the Cl-loss channel forming TaCl₃(NH₂)⁻ in DEA to gaseous TaCl₄(NH₂) was studied in ωB97M-V//ωB97X-D3(BJ) (remark: not checked against measurements; spin-contaminated), where its thermochemical threshold energy at 0 K equals 2.40 eV.
Within HSE06 (relaxed in HSE06) + transition-state theory with r2SCAN prefactors, interstitial H in loosely packed, low-density amorphous InGaZnO₄ (5.24 g/cm³) (realization no. 2 of the 168-atom cell) (remark: a learned potential made the glass; the activation energy is too high, to judge by measurements) is found to have a log10 of the defect's diffusivity in cm²/s (at 100 °C, Fermi level at the conduction band minimum, with trapping at charge -1) of -16.0, a log10 of the defect's diffusivity in cm²/s (at 200 °C, Fermi level at the conduction band minimum, with trapping at charge -1) of -13.2, a log10 of the defect's diffusivity in cm²/s (at 300 °C, Fermi level at the conduction band minimum, with trapping at charge -1) of -11.3 and a log10 of the defect's diffusivity in cm²/s (at 400 °C, Fermi level at the conduction band minimum, with trapping at charge -1) of -10.0.
Interstitial C next to interstitial H in 4H-SiC in P63mc (4H polytype, charge -1, C1 symmetry, atom: the defect's H, with 1 C as neighbours) was studied in DFT (r2SCAN) (remark: further local modes may be missing), where its single-atom (Einstein) wavenumber (stiffest axis, with all other atoms held) equals 2881 cm-1, its single-atom (Einstein) wavenumber (middle axis, with all other atoms held) equals 1413 cm-1 and its single-atom (Einstein) wavenumber (softest axis, with all other atoms held) equals 1068 cm-1.
Within r2SCAN + Kubo-Greenwood on PBEsol geometries, randomly placed Sc atoms on Al sites in Al2Sc in Fd-3m (5.9 per 100 lattice sites, or 9% of the Al sites, atoms at rest, averaged over directions) (remark: not checked against measurements) is found to have a residual resistivity of 120 μΩ cm and a residual resistivity per defect concentration of 20 μΩ cm per % of sites.